DFT results

Within PBEsol on HSE06 geometries, the oxygen–tellurium complex (O$_{\mathrm{As}}$–Te$_{\mathrm{As}}$) in cubic gallium(III) arsenide (charge +1, spin 1/2, about C1 symmetry, nucleus: Te with 4 Ga at 2.67 to 2.74 Å, part of the defect, 4.58 Å from the atom with the most spin) (remark: this charge is never the stable one; the isotropic part lacks core polarization; in a test radical the isotropic part was over 25% off the all-electron value) is found to have an isotropic ¹²⁵Te hyperfine coupling a of 1.99 MHz and an axial ¹²⁵Te hyperfine coupling b (A∥ = a + 2b) of -10.9 MHz.